β-Si3N4(0001) with 6.0 NH2 and 6.0 NH per nm², reaction N-H* + Si2H6 → N-SiH3* + SiH4 (first ligand exchange), 1.50 nm² cell; transition-state theory on rev-vdW-DF2//r2SCAN+rVV10 (remark: r2SCAN+rVV10 missed its lab check on barriers); log10 of the rate of crossing the barrier in s⁻¹ (from the gas at 1 Torr, per free site, 100 °C) -11.6; log10 of the rate of crossing the barrier in s⁻¹ (from the gas at 1 Torr, per free site, 200 °C) -8.8; log10 of the rate of crossing the barrier in s⁻¹ (from the gas at 1 Torr, per free site, 300 °C) -6.9; log10 of the rate of crossing the barrier in s⁻¹ (from the gas at 1 Torr, per free site, 400 °C) -5.6; log10 of the rate constant of crossing the barrier in s⁻¹ (from the adsorbed state, 100 °C) -3.4; log10 of the rate constant of crossing the barrier in s⁻¹ (from the adsorbed state, 200 °C) -0.1
Si(100)-(2×1), with one H on each dimer atom, reaction Si-H* + Si2Cl6 → Si-Si(SiCl3)Cl2* + HCl (ligand exchange on a hydrogen-ended surface; SiCl3 = trichlorosilyl), 1.18 nm² cell; transition-state theory on HSE06-D3(BJ)//r2SCAN+rVV10 (remark: not checked against measurements); log10 of the rate of crossing the barrier in s⁻¹ (from the gas at 1 Torr, per free site, 100 °C) -15.4; log10 of the rate of crossing the barrier in s⁻¹ (from the gas at 1 Torr, per free site, 200 °C) -12.0; log10 of the rate of crossing the barrier in s⁻¹ (from the gas at 1 Torr, per free site, 300 °C) -9.7; log10 of the rate of crossing the barrier in s⁻¹ (from the gas at 1 Torr, per free site, 400 °C) -8.1; log10 of the rate constant of crossing the barrier in s⁻¹ (from the adsorbed state, 100 °C) -11.4; log10 of the rate constant of crossing the barrier in s⁻¹ (from the adsorbed state, 200 °C) -6.2
hydroxylated (101) surface of α-cristobalite SiO2, 4.9 OH nm⁻², all single silanols, reaction O-H* + BBr3 → O-BBr2* + HBr (first ligand exchange), 1.63 nm² simulation cell; transition-state theory on HSE06-D3(BJ)//r2SCAN+rVV10 (remark: r2SCAN+rVV10 missed its lab check on barriers); log10 of the rate of crossing the barrier in s⁻¹ (from the gas at 1 Torr, per free site, 400 °C) 4.2; log10 of the rate constant of crossing the barrier in s⁻¹ (from the adsorbed state, 100 °C) 8.6; log10 of the rate constant of crossing the barrier in s⁻¹ (from the adsorbed state, 200 °C) 9.4; log10 of the rate constant of crossing the barrier in s⁻¹ (from the adsorbed state, 300 °C) 9.9; log10 of the rate constant of crossing the barrier in s⁻¹ (from the adsorbed state, 400 °C) 10.3
clean Si(001) 2×1, reaction Si3H8(g) → SiH(SiH3)2* + H* (dissociative adsorption; SiH(SiH3)2 goes to the Ge atom and H to the Si atom) at neighbouring atoms of two dimers in one row (bare Si and bare Ge), 2.36 nm² simulation cell; transition-state theory on HSE06-D3(BJ)//r2SCAN+rVV10 (remark: r2SCAN+rVV10 missed its lab check on barriers; a state with two lone dangling bonds may have a lower, spin-polarized form); log10 of the rate of crossing the barrier in s⁻¹ (from the gas at 1 Torr, per free site, 400 °C) 3.7; log10 of the rate of crossing the barrier in s⁻¹ (from the gas at 1 Torr, per free site, 600 °C) 3.0; log10 of the rate of crossing the barrier in s⁻¹ (from the gas at 1 Torr, per free site, 800 °C) 2.7; log10 of the rate of crossing the barrier in s⁻¹ (from the gas at 1 Torr, per free site, 1000 °C) 2.5; log10 of the rate constant of crossing the barrier in s⁻¹ (from the adsorbed state, 400 °C) 8.4; log10 of the rate constant of crossing the barrier in s⁻¹ (from the adsorbed state, 600 °C) 9.3